Q: What does r²SCAN+D3(BJ) give for trigonal Sr2SeI2 (space group #164)?
A: The orientationally averaged effective hole mass (harmonic average) is 0.732 m₀.

Task: estimate the r2SCAN result for glaserite-type Mo2NaCs3O8 (remark: doubtful).
Answer: orientationally averaged effective hole mass (harmonic average) 4.123 m₀

Task: estimate the r2SCAN result for rhombohedral Tl3PS3 (space group #160).
Answer: orientationally averaged effective hole mass (harmonic average) 0.672 m₀

Q: What does mTASK give for cubic AuSr2P (space group #225)?
A: The orientationally averaged effective hole mass (harmonic average) is 0.217 m₀.

Q: What does HSE06 give for monoclinic ZrBaSiO5 (space group #15)?
A: The orientationally averaged effective hole mass (harmonic average) is 1.983 m₀ and the frequency of the highest optical mode at Γ in the computed cell is 940.2 cm^-1.

Q: What does r²SCAN+rVV10 give for rhombohedral AlIn4PAs4 (space group #160)?
A: The orientationally averaged effective hole mass (harmonic average) is 0.114 m₀.

Task: estimate the MS1 result for monoclinic AlFrS2 (space group #15).
Answer: orientationally averaged effective hole mass (harmonic average) 2.220 m₀

Task: estimate the r²SCAN+D3(BJ) result for trigonal Be5CdS5Se (space group #156).
Answer: orientationally averaged effective hole mass (harmonic average) 0.691 m₀

Q: What does r²SCAN+SOC give for Cd4ZnSeTe4 (space group I-4m2)?
A: The orientationally averaged effective hole mass (harmonic average) is 0.174 m₀.

Q: What does rVV10 give for YBiS2Se (space group P2/m) (remark: doubtful)?
A: The orientationally averaged effective hole mass (harmonic average) is 0.427 m₀.

Task: estimate the vdW-DF2 result for tetragonal Al2Ca3O6 (space group #139).
Answer: orientationally averaged effective hole mass (harmonic average) 1.119 m₀, Hill shear modulus 62.64 GPa, E_VRH 162.2 GPa, elastic tensor component C11 190.0 GPa and elastic tensor component C12 159.6 GPa
Experimentally, Al2Ca3O6 (Pa-3) has a Young's modulus of 145 GPa.

Q: What does PBEsol give for YAgSe2 (space group P-3m1)?
A: The orientationally averaged effective hole mass (harmonic average) is 0.280 m₀, the Hill shear modulus is 22.25 GPa, the E_VRH is 60.19 GPa, the elastic tensor component C11 is 106.7 GPa and the elastic tensor component C12 is 48.09 GPa.

Q: What does LDA+U give for monoclinic TiAg2NaF7 (space group #8) (remark: doubtful)?
A: The orientationally averaged effective hole mass (harmonic average) is 5.491 m₀.

Q: What does AM05 give for trigonal Sn2TiSr3O9 (space group #164)?
A: The orientationally averaged effective hole mass (harmonic average) is 1.055 m₀.

Q: What does PBEsol give for tetragonal InMg2AgO4 (space group #121) (remark: doubtful)?
A: The orientationally averaged effective hole mass (harmonic average) is 2.160 m₀.

Q: What does PBEsol give for tetragonal Al2SSe2 (space group #109)?
A: The orientationally averaged effective hole mass (harmonic average) is 0.483 m₀, the Hill shear modulus is 12.62 GPa, the E_VRH is 32.85 GPa, the elastic tensor component C11 is 74.12 GPa and the elastic tensor component C12 is 13.01 GPa.

Task: estimate the r2SCAN result for tetragonal AgMgCsTe2 (space group #119).
Answer: orientationally averaged effective hole mass (harmonic average) 0.531 m₀

Q: What does mTASK give for tetragonal HgLiCsS2 (space group #119)?
A: The orientationally averaged effective hole mass (harmonic average) is 1.201 m₀.

Q: What does SOGGA give for triclinic Zn2Mg2Hg3Se7 (space group #1)?
A: The orientationally averaged effective hole mass (harmonic average) is 0.157 m₀.

Q: What does LDA give for monoclinic AlGa2AsSe2S (space group #8)?
A: The orientationally averaged effective hole mass (harmonic average) is 0.617 m₀, the frequency of the highest optical mode at Γ in the computed cell is 493.1 cm^-1 and the energy relative to the composition-weighted average of Ga2AlAsSe3 and Ga2AlAsS3 in their Cm forms is -8.351 meV per atom.

Task: estimate the LDA result for monoclinic CaAsO2Cl (space group #11).
Answer: orientationally averaged effective hole mass (harmonic average) 1.216 m₀

Q: What does LDA give for monoclinic SrBa5S2Se4 (space group #12)?
A: The orientationally averaged effective hole mass (harmonic average) is 0.467 m₀.

Q: What does OFR2 give for Ba2AlNbO6 (space group Fm-3m) (remark: doubtful)?
A: The orientationally averaged effective hole mass (harmonic average) is 1.222 m₀.

Q: What does HLE16 give for tetragonal Rh2Hf2AsP (space group #115)?
A: The orientationally averaged effective hole mass (harmonic average) is 0.268 m₀.